First-principles data

an O vacancy near the SiO$_{2}$/4H-SiC(1$\bar{1}$00) interface (a-SiO$_{2}$ side, 1.2 Å from interface 2, site with 2 Si nearest neighbors) was studied in r2SCAN (remark: one site in one model; the defect moves or rebonds away from this site; the same calculation in HSE06 missed its lab check), where its transition level above valence band of 4H-SiC (0/-2) equals 2.00 eV.